MoW<sub>3</sub>O<sub>6</sub> (molybdenum tungsten oxide) (R3) was studied in r2SCAN, where its mean atomic volume equals 11 A^3/atom.
Ga<sub>2</sub>Al<sub>4</sub>P<sub>3</sub>Sb<sub>3</sub> (P-4m2) was studied in PET-MAD-S 1.6+D3(BJ) (machine-learned potential), where its G<sub>H</sub> equals 36.09 GPa, its polycrystalline Young's modulus (Hill) equals 91.30 GPa, its second-order elastic constant C<sub>11</sub> equals 119.6 GPa, its second-order elastic constant C<sub>12</sub> equals 25.93 GPa, its second-order elastic constant C<sub>13</sub> equals 47.90 GPa and its second-order elastic constant C<sub>33</sub> equals 99.81 GPa.